At the DD-PBE0 on HSE06 geometries level, the In–N complex (In_Ge–N_Ge) in germanium (Ge) (at the measured lattice, charge -1, spin 1/2, about C3v symmetry, nucleus: In with 1 N at 2.32 Å and 3 Ge at 2.60 Å, part of the defect, 3.46 Å from the atom with the most spin) (remark: the cell is far too small for this state; sensitive to the k-mesh; rough, as it's sensitive to the k-mesh; the isotropic part lacks core polarization) shows an A_iso(¹¹⁵In) of -15.7 MHz and an axial component of the ¹¹⁵In hyperfine tensor, (A∥ − a_iso)/2 of 6.69 MHz. According to HSE06 ΔSCF on r²SCAN+rVV10 geometries, an N atom (in H8NSi3; bonded to 3 Si) of reacted trisilylamine (split into ClH8NSi3 (with Cl from the slab, with no bond to the surface) and H (on Ge)) on Si0.5Ge0.5(100)-(2×1), with one Cl on each dimer atom (coverage 0.82 per nm²) (remark: not checked against measurements; one random arrangement of the alloy; other products may be lower) has a XPS chemical shift of N 1s vs. N bonded to 3 Si in SiH3(NSi2H6)(g) of -0.61 eV. At the harmonic transition-state theory on rev-vdW-DF2 level, the dissociation of adsorbed Si2Cl6 into adsorbed SiCl2SiCl3 and Cl on the F-covered, Si-terminated TaSi2(10-12) surface (15.7 F nm⁻²) (surface cell area 1.53 nm²) (remark: this method missed its lab check on clean surfaces' barriers; the surface itself rearranges; the layer rearranges into a lower form than its reference; the layer has a lower arrangement that the search missed; the barrier may be far too high, as the path may not begin at the reactant's lowest pose; counts from the reactant's rearranged layer; the top may be too high, as its layer is in a higher form than the reactant's; the search may have missed a lower arrangement of the layer; may include a further rebuilding of the surface; no saddle was found on the path; may be too fast, as any rise to the separated fragments isn't counted) shows a log10 k_fwd (s⁻¹) at 200 °C of -11.8, a log10 k_fwd (s⁻¹) at 300 °C of -7.3 and a log10 k_fwd (s⁻¹) at 400 °C of -4.1. According to r2SCAN, an In atom (with a share of the trapped electrons; neighbours O at 2.11, 2.13, 2.38 and 2.56 Å; nearest metal In at 2.81 Å; 1.45 Å from the defect) at an O vacancy with one H 2.2 Å away (charge -1; as H on metal; the missing O was bonded to 2 In and 1 Ga; the metals nearest to the vacant site are In at 1.4 Å, In at 1.9 Å, Ga at 2.9 Å, Zn at 3.0 Å and Ga at 3.1 Å) in amorphous InGaZnO4 of low density (5.53 g/cm³) (remark: not checked against measurements; a learned potential made the glass; it may ionize in a larger cell; metals trap two of the electrons, and in HSE06 such forms are almost never as stable as charge +1; without the cell's charged background, about 0.2 eV higher per unit of positive charge; with the core hole its sign may differ) has an In 1s binding energy shift without final-state effects, relative to the In average in the defect-free film of -0.03 eV and an In 1s BE shift (initial state only, same atom, defective minus pristine) of 0.15 eV. According to rev-vdW-DF2, outdiffusion of atomic nitrogen at the aluminum/nickel-terminated NiAl(110) surface (N coverage 5.7 nm⁻² (4 per cell), least strongly bound atom, lowest-energy site at depth 2.15–4.3 Å → lowest-energy subsurface site at depth ≤ 2.15 Å, others stay on the surface) (remark: not checked against measurements) has an overall activation barrier E_a (not ZPE-corrected) of 0.09 eV, a shift in activation energy due to zero-point vibrations of -0.02 eV and a pre-exponential factor k_0 of the rate coefficient at 300 °C of 7.7e+12 s⁻¹. According to PBEsol with a finer k-mesh on r²SCAN+rVV10 geometries, the short-circuited TiN(111)/wz-AlN(0001)/TiN(111) heterostructure with each electrode terminated by its Ti plane (8 cation planes thick, rock-salt TiN strained to fit the film, abrupt single-domain model, with 1 N added for each outermost cation at its top interface, polarized away from the top interface) (remark: the same calculation in HSE06 missed its lab check; an electrode reconstructed) has a conduction-band offset from the electrode Fermi level (P away from the interface) of 3.36 eV, an n-type Schottky barrier with polarisation pointing towards the interface of 2.22 eV, a hole SBH at the interface on the tail side of the polarization vector of 0.83 eV and a p-type Schottky barrier with polarisation pointing towards the interface of 1.97 eV. According to PBEsol on HSE06 geometries, a Cr atom occupying a Sn lattice site in cassiterite (tin dioxide) (charge +1, spin 1/2, about D2h symmetry, nucleus: Sn with 6 O at 2.05 to 2.15 Å, 3.69 Å from the atom with the most spin, mean of 4 alike) (remark: the ground state is unsure) has a site spin magnetisation (Voronoi-cell integration) of 0.001 electrons. At the r2SCAN level, a Ga atom (bonded to 5 O; 2.41 Å from the defect) at an O vacancy (charge +2; the missing O was bonded to 2 In and 2 Ga; nearest metals In at 2.0 Å, Ga at 2.3 Å, Ga at 2.4 Å, In at 2.5 Å and In at 3.5 Å) in a-InGaO (In:Ga = 1:2) (remark: such values missed their lab check; a learned potential made the glass) shows a NQCC C_Q for Ga-71 of 17.5 MHz and an EFG tensor asymmetry of 0.59. At the r2SCAN level, HfO2:Er (Pca2₁, 6.25% cation-site substitution, 1.56% of O sites vacant for charge balance) (biaxially strained (0%) (111) film, single Hf30Er2O63 SQS, coherent polarization reversal by exchange of the polar and nonpolar spacer layers) (remark: the same calculation in r2SCAN+rVV10 missed its lab check; real films switch at far lower fields) shows an intrinsic E_c from the steepest slope of the path (forward) of 14.5 MV/cm and an intrinsic switching field from the maximum slope of the energy path, backward of 12.2 MV/cm. At the rev-vdW-DF2 level, the bond-breaking step CH3NH2* → CH3* + NH2* on the Mo/Si-terminated (110) slab of tetragonal MoSi2 shows a C–N distance in the transition state, breaking bond of 1.98 Å, an abs(ν_imag) at the TS, rigid slab of 724 cm^-1, a total net Bader charge of the adsorbed species in the TS geometry of -0.30 e and an E_ZPE(TS) − E_ZPE(IS) of -0.15 eV. At the ωB97M-V/SMD//B3LYP-D4 level, hydrolytic cleavage of the aluminum–oxygen bond of the Al2O3 model compound AlF2(H2O)-OAl(OH)2(H2O) by H3O⁺ in aqueous acid (hydrolysis in 1 M etchant with 3 extra explicit solvent waters) (remark: this method missed its lab check; includes the metal's uptake of water; the metal may hold too few waters; forms with a further bridge, which can be much lower, were left out) shows a free energy of the pre-reaction complex with respect to the isolated reactants at 25 °C of -51.1 kJ/mol, a G(TS) − ΣG(isolated reactants) for Al–O bond cleavage at 25 °C of -8.9 kJ/mol and a Gibbs energy ΔG of the post-reactive complex relative to the reactants at infinite separation (25 °C) of -34.5 kJ/mol. At the r²SCAN + one-dimensional multiphonon theory with HSE06 coupling level, the vacancy–F complex (Va_Si–F_i) in 4H-silicon carbide (Si_h site, net magnetic moment 0 μB when the charge is +1 and 1 μB when it is 0) (remark: the same atoms are lower as another defect; the spin is unsure; such values missed their lab check badly, and real capture can be far faster) shows a hole-capture cross section of the 0 charge state at 300 K, direct multiphonon process of 1.8e-15 cm².